First-principles data

Calculations on ordered PdNiGe0.5Si1.5 [Pm] with SevenNet-l3i5 (machine-learned potential) yield a softest optical mode frequency at q = 0 (negative if unstable) of 88.41 cm-1. Calculations on PdNi3GeSi3 [Pm] with PET-OMat-S (machine-learned potential) yield a softest optical mode frequency at q = 0 (negative if unstable) of 119.8 cm-1. With r2SCAN, we obtain for L12 AuPd3 [Pm-3m] ((110)-plane biaxial strain: +2%, cell clamped out of plane) a softest optical mode frequency at q = 0 (negative if unstable) of 107.0 cm-1. With MACE-MPA-0 (machine-learned potential), we obtain for ordered Hf0.5Zr0.5N [P4/mmm] a softest optical mode frequency at q = 0 (negative if unstable) of 113.8 cm-1. With EAM (force field), we obtain for CuCo3 [Pmmm] a softest optical mode frequency at q = 0 (negative if unstable) of 124.2 cm-1. With PET-MAD-S 1.6+D3(BJ) (machine-learned potential), we obtain for 1T-SnSe2 [P-3m1] a softest optical mode frequency at q = 0 (negative if unstable) of 116.1 cm-1. Calculations on a freestanding sheet of BP with PBE yield a softest optical mode frequency at q = 0 (negative if unstable) of 289.3 cm-1. Calculations on WTaTiSi6 [P2] with SevenNet-l3i5 (machine-learned potential) yield a softest optical mode frequency at q = 0 (negative if unstable) of 94.56 cm-1. Calculations on Co3FeSe8 [R-3] with PET-OMat-S (machine-learned potential) yield a softest optical mode frequency at q = 0 (negative if unstable) of 106.9 cm-1. With PET-OMat-S (machine-learned potential), we obtain for CuPtWTi [P4mm] a softest optical mode frequency at q = 0 (negative if unstable) of 106.0 cm-1. Calculations on WTi [P21/m] with r2SCAN yield a softest optical mode frequency at q = 0 (negative if unstable) of 134.9 cm-1. Calculations on GaCd2CuS4 [I-42m] with r2SCAN yield a softest optical mode frequency at q = 0 (negative if unstable) of 63.86 cm-1. Calculations on TiCuBaO4 [I4mm] with MACE-MPA-0 (machine-learned potential) yield a softest optical mode frequency at q = 0 (negative if unstable) of -284.5 cm-1. Calculations on Cs2PbMgBr6 [P4/mmm] with PET-OMat-S (machine-learned potential) yield a softest optical mode frequency at q = 0 (negative if unstable) of -106.5 cm-1. Calculations on zinc-blende HgSe [F-43m] ((001)-plane biaxial strain: +1.5%, cell clamped out of plane) with PBEsol yield a softest optical mode frequency at q = 0 (negative if unstable) of 115.1 cm-1. Calculations on MgZnSi4O10 [Amm2] with rigid-ion Morse (force field) (remark: doubtful: it relaxed to a cell whose proportions differ from the given one's by over 8%) yield a softest optical mode frequency at q = 0 (negative if unstable) of -56.32 cm-1. With PET-OMat-S (machine-learned potential), we obtain for ScAlB2N4 [P3m1] a softest optical mode frequency at q = 0 (negative if unstable) of -122.7 cm-1. Calculations on WZrC2 [P-6m2] ((0001)-plane biaxial strain: +2%) with r2SCAN yield a softest optical mode frequency at q = 0 (negative if unstable) of 129.0 cm-1. Calculations on TaTi [Cmmm] (lattice fixed to that of TiW) with LDA yield a softest optical mode frequency at q = 0 (negative if unstable) of 42.58 cm-1. With SevenNet-l3i5 (machine-learned potential), we obtain for ordered InTe0.5S0.5 [Fmmm] a softest optical mode frequency at q = 0 (negative if unstable) of -42.55 cm-1. Calculations on YGa2N3 [Immm] with rev-vdW-DF2 yield a softest optical mode frequency at q = 0 (negative if unstable) of -257.6 cm-1. Calculations on a freestanding sheet of PtZrS4 (uniaxial strain of +2% in the sheet plane, transverse to the shortest primitive vector, no Poisson relaxation) with SevenNet-0 (machine-learned potential) yield a softest optical mode frequency at q = 0 (negative if unstable) of 35.28 cm-1. With PBE, we obtain for Al3GaSe6 [R3] a softest optical mode frequency at q = 0 (negative if unstable) of 79.08 cm-1. With PET-OMat-S (machine-learned potential), we obtain for ordered Sc2RuIn0.5Al0.5 [Pmmm] a softest optical mode frequency at q = 0 (negative if unstable) of 76.87 cm-1. Calculations on ordered In0.75Ga0.25Sb0.5P0.5 [Cmm2] (at p = 2 GPa) with PET-OMAD-S (machine-learned potential) yield a softest optical mode frequency at q = 0 (negative if unstable) of 28.73 cm-1. With r2SCAN, we obtain for hcp Mg (at p = 4 GPa) a softest optical mode frequency at q = 0 (negative if unstable) of 146.7 cm-1. With r2SCAN, we obtain for cubic perovskite TiBaO3 (+1% [110] uniaxial strain, lateral dimensions fixed) a softest optical mode frequency at q = 0 (negative if unstable) of -250.7 cm-1, an average ε∞ of 6.060 and an isotropically averaged refractive index n(λ → ∞) of 2.462. In the lab, unstrained TiBaO3 (P4mm) shows an electronic permittivity of 5.76 (approximate, square of visible refractive index 2.4). In the lab, unstrained TiBaO3 (cubic perovskite, Pm-3m) shows a refractive index of 2.43 (visible light, above 120 C). Calculations on 4H-ZnS [P63mc] (+0.8% biaxial strain in the (0001) plane) with PET-OMat-S+D3(BJ) (machine-learned potential) yield a softest optical mode frequency at q = 0 (negative if unstable) of 56.70 cm-1. Calculations on ZnSiN2 [R3m] (-1.5% axial strain in the [11-20] direction) with PET-OMAD-S (machine-learned potential) yield a softest optical mode frequency at q = 0 (negative if unstable) of 146.0 cm-1. With PET-OMat-S+D3(BJ) (machine-learned potential), we obtain for HfSnS2Se2 [P2/m] (+1.5% biaxial strain in the (100) plane) a softest optical mode frequency at q = 0 (negative if unstable) of 44.45 cm-1. With MACE-MPA-0 (machine-learned potential), we obtain for LaSbIn2O6 [R32] a softest optical mode frequency at q = 0 (negative if unstable) of -169.7 cm-1. With rev-vdW-DF2, we obtain for wurtzite CdSe (-1% axial strain in the [0001] direction) a softest optical mode frequency at q = 0 (negative if unstable) of 38.01 cm-1.